Calculated properties

r²SCAN+rVV10 run on orthorhombic La3YBi4 [Cmmm, no. 65] (remark: metallic, and in good metals electrons carry most of the heat) finished: B/G ratio = 1.72, longitudinal wave velocity = 3.49 km s⁻¹, transverse elastic wave velocity v_t = 2.00 km s⁻¹, Debye sound velocity v_D = 2.22 km s⁻¹, Debye temperature = 202 K, amorphous limit of the lattice thermal conductivity = 0.39 W/m·K